Relaxed structures from a DFT study of Co on Au's site at the 1/2⟨110⟩ 60° dislocation in Au (Fm-3m)

They can include metastable forms and reference structures, such as a clean host or a free molecule. Learned potentials proposed many of the starting structures, and made any amorphous part.

The defect in the dipole's cell (Au629Co, net moment 1.7 μB), relaxed in PBEsol with the first 426 atoms held:
630
Lattice="43.9403 0 -0.7218 1.2405 28.2963 0.7132 0 0 8.6613" pbc="T T T"
Au 20.598 1.246 -0.286
Au 27.482 3.318 -0.309
Au 32.586 3.256 -0.284
Au 22.343 3.484 -0.265
Au 42.462 10.467 -0.264
Au 44.093 12.923 -0.321
Au 37.706 3.279 -0.156
Au 29.203 5.614 -0.243
Au 34.266 5.583 -0.192
Au 24.117 5.735 -0.234
Au 30.933 7.942 -0.177
Au 25.957 8.037 -0.189
Au 40.888 8.031 -0.162
Au 41.219 1.049 -0.068
Au 39.33 5.637 -0.109
Au 35.922 7.942 -0.146
Au 42.842 3.41 -0.025
Au 19.93 20.302 0.224
Au 3.418 10.666 0.269
Au 1.867 8.208 0.388
Au 1.799 15.387 0.369
Au 20.11 27.293 0.397
Au 0.494 5.775 0.713
Au 44.384 24.811 0.692
Au 2.457 1.239 0.805
Au 4.097 3.591 0.917
Au 23.183 1.144 1.118
Au 7.662 1.351 1.085
Au 30.035 3.273 1.136
Au 18.012 1.334 1.193
Au 12.848 1.4 1.218
Au 35.143 3.259 1.212
Au 24.919 3.391 1.15
Au 19.751 3.582 1.217
Au 31.735 5.588 1.218
Au 26.666 5.664 1.198
Au 21.545 5.822 1.233
Au 5.761 5.899 1.224
Au 43.357 8.107 1.224
Au 40.011 10.398 1.245
Au 41.647 12.837 1.196
Au 43.294 15.285 1.17
Au 38.634 0.983 1.28
Au 9.334 3.659 1.262
Au 14.542 3.7 1.284
Au 36.798 5.597 1.295
Au 16.305 5.97 1.303
Au 33.429 7.931 1.283
Au 28.44 7.978 1.257
Au 38.409 7.977 1.301
Au 23.492 8.119 1.263
Au 18.646 8.322 1.307
Au 25.274 10.454 1.323
Au 43.805 1.14 1.448
Au 40.27 3.332 1.357
Au 41.872 5.698 1.374
Au 11.007 5.981 1.366
Au 9.122 8.33 1.445
Au 13.89 8.419 1.369
Au 20.42 10.669 1.357
Au 15.572 10.831 1.417
Au 22.11 13.006 1.426
Au 10.721 10.801 1.496
Au 12.356 13.234 1.533
Au 17.24 13.196 1.471
Au 18.917 15.545 1.533
Au 4.005 22.616 1.545
Au 2.067 27.171 1.468
Au 5.866 10.718 1.619
Au 7.485 13.149 1.627
Au 9.132 15.587 1.625
Au 14.023 15.634 1.564
Au 20.619 17.889 1.6
Au 10.79 18.008 1.618
Au 15.715 18.008 1.606
Au 7.477 20.34 1.625
Au 12.456 20.394 1.639
Au 9.081 22.722 1.625
Au 5.604 24.982 1.56
Au 7.237 27.334 1.633
Au 4.296 8.295 1.67
Au 4.246 15.476 1.737
Au 5.88 17.917 1.686
Au 2.531 20.204 1.712
Au 17.445 20.357 1.665
Au 14.144 22.739 1.703
Au 19.211 22.674 1.725
Au 10.732 25.063 1.705
Au 0.971 10.565 1.813
Au 2.598 13.026 1.765
Au 0.98 17.745 1.847
Au 20.953 24.951 1.775
Au 15.841 25.058 1.786
Au 22.688 27.201 1.808
Au 12.407 27.382 1.825
Au 17.54 27.356 1.858
Au 43.414 27.073 2.108
Au 1.488 3.501 2.22
Au 3.093 5.848 2.314
Au 5.052 1.319 2.366
Au 20.598 1.246 2.601
Au 10.262 1.38 2.627
Au 27.482 3.318 2.578
Au 32.586 3.256 2.603
Au 22.343 3.484 2.622
Au 6.723 3.623 2.591
Au 29.203 5.614 2.644
Au 42.462 10.467 2.623
Au 44.093 12.923 2.566
Au 44.024 20.101 2.555
Au 15.429 1.388 2.66
Au 37.706 3.279 2.731
Au 11.938 3.695 2.737
Au 17.148 3.66 2.698
Au 34.266 5.583 2.695
Au 24.117 5.735 2.653
Au 18.942 5.908 2.709
Au 30.933 7.942 2.711
Au 35.922 7.942 2.741
Au 25.957 8.037 2.698
Au 40.888 8.031 2.725
Au 21.054 8.219 2.725
Au 41.219 1.049 2.819
Au 39.33 5.637 2.779
Au 8.383 5.939 2.796
Au 13.651 5.997 2.784
Au 11.514 8.386 2.846
Au 16.263 8.397 2.781
Au 22.843 10.556 2.78
Au 17.998 10.77 2.828
Au 42.842 3.41 2.863
Au 13.146 10.839 2.897
Au 19.678 13.114 2.891
Au 14.798 13.238 2.943
Au 1.439 22.538 2.922
Au 3.031 24.902 2.941
Au 6.713 8.3 2.967
Au 8.297 10.752 2.992
Au 9.92 13.196 3.019
Au 11.576 15.624 3.033
Au 16.472 15.608 2.99
Au 18.173 17.963 3.049
Au 6.548 22.679 3.028
Au 4.653 27.264 2.984
Au 5.044 13.1 3.134
Au 6.69 15.538 3.118
Au 8.333 17.971 3.086
Au 13.252 18.023 3.052
Au 4.998 20.283 3.091
Au 19.93 20.302 3.111
Au 9.963 20.378 3.069
Au 14.952 20.387 3.098
Au 11.613 22.74 3.112
Au 8.168 25.039 3.072
Au 3.418 10.666 3.156
Au 3.428 17.845 3.199
Au 16.676 22.719 3.165
Au 18.393 25.019 3.232
Au 13.289 25.069 3.204
Au 9.827 27.364 3.191
Au 1.867 8.208 3.275
Au 1.799 15.387 3.256
Au 20.11 27.293 3.284
Au 14.975 27.384 3.3
Au 0.494 5.775 3.6
Au 44.384 24.811 3.579
Au 2.457 1.239 3.692
Au 4.097 3.591 3.804
Au 23.183 1.144 4.005
Au 7.662 1.351 3.972
Au 30.035 3.273 4.023
Au 24.919 3.391 4.037
Au 18.012 1.334 4.08
Au 12.848 1.4 4.105
Au 35.143 3.259 4.099
Au 19.751 3.582 4.104
Au 9.334 3.659 4.149
Au 31.735 5.588 4.105
Au 26.666 5.664 4.085
Au 21.545 5.822 4.12
Au 5.761 5.899 4.111
Au 28.44 7.978 4.144
Au 43.357 8.107 4.111
Au 40.011 10.398 4.132
Au 41.647 12.837 4.083
Au 43.294 15.285 4.057
Au 38.634 0.983 4.167
Au 40.27 3.332 4.244
Au 14.542 3.7 4.171
Au 36.798 5.597 4.182
Au 16.305 5.97 4.191
Au 33.429 7.931 4.17
Au 38.409 7.977 4.188
Au 23.492 8.119 4.15
Au 18.646 8.322 4.194
Au 25.274 10.454 4.21
Au 20.42 10.669 4.245
Au 43.805 1.14 4.335
Au 41.872 5.698 4.261
Au 11.007 5.981 4.253
Au 9.122 8.33 4.332
Au 13.89 8.419 4.257
Au 15.572 10.831 4.304
Au 22.11 13.006 4.313
Au 10.721 10.801 4.383
Au 12.356 13.234 4.42
Au 17.24 13.196 4.358
Au 18.917 15.545 4.42
Au 4.005 22.616 4.433
Au 5.604 24.982 4.447
Au 2.067 27.171 4.355
Au 5.866 10.718 4.506
Au 7.485 13.149 4.514
Au 9.132 15.587 4.512
Au 14.023 15.634 4.451
Au 20.619 17.889 4.487
Au 10.79 18.008 4.505
Au 15.715 18.008 4.493
Au 7.477 20.34 4.512
Au 12.456 20.394 4.526
Au 9.081 22.722 4.512
Au 7.237 27.334 4.52
Au 4.296 8.295 4.557
Au 4.246 15.476 4.624
Au 5.88 17.917 4.573
Au 2.531 20.204 4.599
Au 17.445 20.357 4.552
Au 14.144 22.739 4.59
Au 19.211 22.674 4.612
Au 10.732 25.063 4.592
Au 0.971 10.565 4.7
Au 2.598 13.026 4.652
Au 0.98 17.745 4.734
Au 20.953 24.951 4.662
Au 15.841 25.058 4.673
Au 22.688 27.201 4.695
Au 12.407 27.382 4.712
Au 17.54 27.356 4.746
Au 43.414 27.073 4.996
Au 1.488 3.501 5.107
Au 3.093 5.848 5.201
Au 5.052 1.319 5.253
Au 44.024 20.101 5.442
Au 20.598 1.246 5.488
Au 10.262 1.38 5.514
Au 15.429 1.388 5.547
Au 27.482 3.318 5.465
Au 32.586 3.256 5.49
Au 22.343 3.484 5.51
Au 6.723 3.623 5.478
Au 29.203 5.614 5.531
Au 24.117 5.735 5.54
Au 42.462 10.467 5.51
Au 44.093 12.923 5.453
Au 37.706 3.279 5.618
Au 11.938 3.695 5.624
Au 17.148 3.66 5.586
Au 34.266 5.583 5.582
Au 18.942 5.908 5.596
Au 30.933 7.942 5.598
Au 35.922 7.942 5.628
Au 25.957 8.037 5.586
Au 40.888 8.031 5.612
Au 21.054 8.219 5.612
Au 41.219 1.049 5.706
Au 39.33 5.637 5.666
Au 8.383 5.94 5.683
Au 13.651 5.997 5.671
Au 11.514 8.386 5.733
Au 16.263 8.397 5.668
Au 22.843 10.556 5.667
Au 17.998 10.77 5.715
Au 42.842 3.41 5.75
Au 13.145 10.839 5.784
Au 19.678 13.114 5.778
Au 14.798 13.238 5.83
Au 1.439 22.538 5.809
Au 3.031 24.902 5.828
Au 6.713 8.3 5.855
Au 8.297 10.752 5.879
Au 9.92 13.196 5.906
Au 11.576 15.624 5.92
Au 16.472 15.608 5.877
Au 13.252 18.023 5.939
Au 18.173 17.963 5.936
Au 6.548 22.679 5.916
Au 4.653 27.264 5.871
Au 3.418 10.666 6.043
Au 5.044 13.1 6.021
Au 6.69 15.538 6.005
Au 8.333 17.971 5.973
Au 4.998 20.283 5.978
Au 19.93 20.302 5.998
Au 9.963 20.378 5.956
Au 14.952 20.387 5.985
Au 11.613 22.74 5.999
Au 8.168 25.039 5.959
Au 1.799 15.387 6.143
Au 3.428 17.845 6.086
Au 16.676 22.719 6.052
Au 18.393 25.019 6.119
Au 13.289 25.069 6.091
Au 9.827 27.364 6.078
Au 1.867 8.208 6.162
Au 20.11 27.293 6.171
Au 14.975 27.384 6.187
Au 0.494 5.775 6.487
Au 44.384 24.811 6.466
Au 2.457 1.239 6.579
Au 4.097 3.591 6.692
Au 23.183 1.144 6.893
Au 7.662 1.351 6.859
Au 30.035 3.273 6.91
Au 24.919 3.391 6.925
Au 43.294 15.285 6.944
Au 18.012 1.334 6.968
Au 12.848 1.4 6.992
Au 35.143 3.259 6.987
Au 19.751 3.582 6.991
Au 9.334 3.659 7.037
Au 31.735 5.588 6.992
Au 26.666 5.664 6.973
Au 21.545 5.822 7.007
Au 5.761 5.899 6.998
Au 28.44 7.978 7.031
Au 23.492 8.119 7.038
Au 43.357 8.107 6.999
Au 40.011 10.398 7.019
Au 41.647 12.837 6.971
Au 38.634 0.983 7.053
Au 40.27 3.332 7.131
Au 14.542 3.7 7.058
Au 36.798 5.597 7.069
Au 41.872 5.698 7.149
Au 11.007 5.981 7.14
Au 16.305 5.97 7.078
Au 33.429 7.931 7.057
Au 38.409 7.977 7.075
Au 18.646 8.322 7.081
Au 13.89 8.419 7.144
Au 25.274 10.454 7.098
Au 20.42 10.669 7.131
Au 43.805 1.14 7.223
Au 9.122 8.33 7.219
Au 15.572 10.831 7.191
Au 22.11 13.006 7.2
Au 17.24 13.196 7.245
Au 2.067 27.171 7.242
Au 10.721 10.801 7.27
Au 12.356 13.234 7.307
Au 18.917 15.545 7.307
Au 14.023 15.634 7.338
Au 4.005 22.616 7.32
Au 5.604 24.982 7.334
Au 4.296 8.295 7.444
Au 5.866 10.718 7.393
Au 7.485 13.149 7.402
Au 9.132 15.587 7.399
Au 20.619 17.889 7.374
Au 10.79 18.008 7.392
Au 15.715 18.008 7.38
Au 7.477 20.34 7.399
Au 12.456 20.394 7.413
Au 17.445 20.357 7.439
Au 9.081 22.722 7.399
Au 7.237 27.334 7.407
Au 2.598 13.026 7.539
Au 4.246 15.476 7.511
Au 5.88 17.917 7.461
Au 2.531 20.204 7.486
Au 14.144 22.739 7.477
Au 19.211 22.674 7.499
Au 20.953 24.951 7.549
Au 10.732 25.063 7.479
Au 0.971 10.565 7.586
Au 0.98 17.745 7.621
Au 15.841 25.058 7.56
Au 22.688 27.201 7.582
Au 12.407 27.382 7.599
Au 17.54 27.356 7.633
Au 43.414 27.073 7.883
Au 1.488 3.502 7.994
Au 5.052 1.319 8.14
Au 3.093 5.848 8.088
Au 44.024 20.101 8.33
Au 10.262 1.38 8.401
Au 15.429 1.388 8.434
Au 6.723 3.623 8.365
Au 11.938 3.695 8.511
Au 17.148 3.66 8.472
Au 18.942 5.908 8.483
Au 21.054 8.219 8.499
Au 8.383 5.939 8.569
Au 13.651 5.997 8.558
Au 11.514 8.386 8.62
Au 16.263 8.397 8.555
Au 22.843 10.556 8.554
Au 17.998 10.77 8.602
Au 6.713 8.3 8.741
Au 13.146 10.839 8.671
Au 19.678 13.114 8.665
Au 14.798 13.238 8.717
Au 1.439 22.538 8.695
Au 3.031 24.902 8.715
Au 8.297 10.752 8.766
Au 9.92 13.196 8.793
Au 11.576 15.624 8.807
Au 16.472 15.608 8.764
Au 13.252 18.023 8.826
Au 18.173 17.963 8.823
Au 9.963 20.378 8.843
Au 6.548 22.679 8.802
Au 8.168 25.039 8.846
Au 4.653 27.264 8.757
Au 5.044 13.1 8.908
Au 6.69 15.538 8.892
Au 8.333 17.971 8.86
Au 4.998 20.283 8.865
Au 14.952 20.387 8.872
Au 11.613 22.74 8.886
Au 16.676 22.719 8.939
Au 3.428 17.845 8.973
Au 18.393 25.019 9.006
Au 13.289 25.069 8.977
Au 9.827 27.364 8.965
Au 14.975 27.384 9.074
Au 30.898 0.939 -0.379
Au 25.766 1.047 -0.359
Au 36.041 0.954 -0.277
Au 37.557 10.348 -0.157
Au 39.202 12.78 -0.186
Au 40.847 15.216 -0.199
Au 42.47 17.649 -0.217
Au 32.637 10.309 -0.127
Au 27.72 10.379 -0.126
Au 29.423 12.739 -0.066
Au 34.315 12.708 -0.104
Au 35.973 15.128 -0.086
Au 37.596 17.571 -0.057
Au 24.542 12.896 -0.036
Au 31.098 15.119 -0.017
Au 26.221 15.238 0.036
Au 32.746 17.543 0.012
Au 34.312 19.955 0.044
Au 39.164 20.024 -0.026
Au 21.356 15.453 0.074
Au 27.91 17.587 0.098
Au 23.057 17.794 0.145
Au 29.726 19.956 0.099
Au 32.188 22.224 0.093
Au 37.486 22.382 0.13
Au 24.866 20.129 0.198
Au 26.915 22.435 0.215
Au 33.905 24.603 0.188
Au 28.718 24.678 0.227
Au 21.757 22.603 0.271
Au 39.143 24.697 0.322
Au 23.526 24.86 0.303
Au 30.449 26.928 0.264
Au 35.596 26.933 0.291
Au 25.274 27.099 0.325
Au 40.816 26.999 0.544
Au 42.772 22.468 0.583
Au 33.463 0.938 1.093
Au 28.337 0.973 1.065
Au 30.175 10.328 1.317
Au 35.099 10.316 1.308
Au 36.758 12.735 1.305
Au 38.407 15.171 1.306
Au 40.023 17.603 1.319
Au 41.589 20.024 1.274
Au 31.869 12.705 1.361
Au 26.978 12.8 1.392
Au 33.533 15.11 1.391
Au 35.164 17.536 1.429
Au 28.654 15.147 1.456
Au 23.788 15.345 1.5
Au 30.321 17.499 1.515
Au 32.02 19.875 1.538
Au 36.741 19.993 1.481
Au 25.484 17.685 1.569
Au 27.295 20.026 1.604
Au 34.849 22.333 1.561
Au 29.542 22.352 1.62
Au 31.33 24.592 1.63
Au 22.408 20.223 1.66
Au 40.104 22.418 1.686
Au 24.321 22.518 1.692
Au 36.523 24.655 1.658
Au 26.115 24.762 1.71
Au 33.016 26.913 1.703
Au 27.863 27.003 1.732
Au 38.2 26.965 1.828
Au 41.769 24.726 1.988
Au 30.897 0.938 2.508
Au 25.766 1.048 2.527
Au 36.041 0.954 2.61
Au 37.556 10.348 2.73
Au 39.202 12.78 2.701
Au 40.847 15.216 2.687
Au 42.471 17.649 2.669
Au 32.637 10.307 2.759
Au 27.719 10.376 2.761
Au 29.421 12.729 2.823
Au 34.314 12.706 2.782
Au 35.967 15.133 2.798
Au 37.586 17.575 2.828
Au 24.542 12.896 2.851
Au 31.096 15.091 2.874
Au 26.218 15.236 2.924
Au 32.749 17.478 2.923
Au 39.162 20.022 2.86
Au 21.356 15.454 2.962
Au 27.9 17.58 2.987
Au 23.058 17.794 3.033
Au 29.664 19.933 3.026
Au 34.374 19.933 2.975
Au 32.203 22.299 3.024
Au 37.478 22.376 3.016
Au 24.867 20.128 3.086
Au 26.913 22.427 3.101
Au 33.916 24.612 3.072
Au 28.723 24.671 3.111
Au 21.756 22.603 3.158
Au 39.139 24.694 3.208
Au 23.526 24.86 3.19
Au 30.448 26.927 3.152
Au 35.598 26.934 3.178
Au 25.273 27.1 3.212
Au 40.814 26.997 3.431
Au 42.772 22.468 3.469
Au 33.462 0.938 3.98
Au 28.337 0.973 3.953
Au 30.175 10.326 4.205
Au 35.099 10.315 4.195
Au 36.758 12.736 4.191
Au 38.406 15.171 4.19
Au 40.021 17.604 4.203
Au 41.588 20.024 4.162
Au 31.869 12.697 4.251
Au 26.978 12.8 4.281
Au 28.654 15.147 4.345
Au 33.534 15.099 4.29
Au 35.166 17.528 4.33
Au 23.788 15.345 4.388
Au 30.322 17.499 4.399
Au 36.744 19.992 4.391
Au 25.486 17.687 4.459
Au 32.017 19.879 4.463
Au 27.299 20.03 4.512
Au 22.408 20.223 4.548
Au 34.849 22.333 4.451
Au 29.536 22.356 4.502
Au 31.331 24.586 4.533
Au 36.522 24.655 4.546
Au 40.105 22.418 4.571
Au 24.322 22.519 4.578
Au 26.116 24.762 4.594
Au 33.015 26.912 4.59
Au 27.863 27.004 4.616
Au 38.199 26.965 4.715
Au 41.77 24.726 4.874
Au 30.898 0.938 5.395
Au 25.766 1.048 5.414
Au 36.041 0.954 5.497
Au 32.637 10.307 5.648
Au 37.556 10.349 5.617
Au 27.719 10.378 5.649
Au 39.201 12.78 5.588
Au 40.847 15.216 5.574
Au 42.47 17.649 5.556
Au 29.422 12.735 5.711
Au 34.315 12.704 5.671
Au 24.542 12.897 5.739
Au 35.972 15.126 5.686
Au 37.596 17.571 5.713
Au 39.164 20.023 5.748
Au 31.097 15.109 5.765
Au 26.221 15.24 5.812
Au 21.356 15.454 5.849
Au 32.746 17.526 5.832
Au 27.913 17.591 5.878
Au 23.058 17.794 5.92
Au 29.729 19.966 5.95
Au 34.317 19.956 5.906
Au 37.485 22.381 5.901
Au 24.868 20.13 5.972
Au 32.181 22.222 5.953
Au 26.914 22.437 5.99
Au 21.757 22.604 6.045
Au 33.903 24.603 5.954
Au 28.717 24.68 5.996
Au 30.45 26.927 6.038
Au 39.143 24.696 6.095
Au 23.527 24.86 6.077
Au 35.596 26.933 6.064
Au 25.274 27.099 6.099
Au 40.815 26.998 6.318
Au 42.773 22.468 6.357
Au 28.338 0.972 6.84
Au 33.463 0.938 6.867
Au 41.588 20.024 7.049
Au 30.176 10.329 7.092
Au 35.099 10.316 7.083
Au 31.869 12.705 7.138
Au 36.759 12.734 7.079
Au 38.407 15.17 7.079
Au 40.024 17.603 7.092
Au 26.98 12.805 7.167
Au 33.535 15.108 7.173
Au 28.662 15.167 7.231
Au 35.183 17.522 7.208
Au 23.789 15.346 7.274
Au 30.347 17.558 7.287
Au 25.486 17.686 7.344
Co 32.023 19.856 7.33
Au 36.745 19.993 7.268
Au 34.871 22.357 7.337
Au 27.297 20.03 7.389
Au 22.41 20.223 7.434
Au 29.539 22.381 7.394
Au 31.341 24.595 7.412
Au 36.527 24.663 7.433
Au 40.106 22.419 7.459
Au 24.321 22.52 7.466
Au 26.115 24.764 7.483
Au 33.021 26.913 7.478
Au 27.863 27.006 7.505
Au 38.201 26.966 7.602
Au 41.771 24.726 7.762
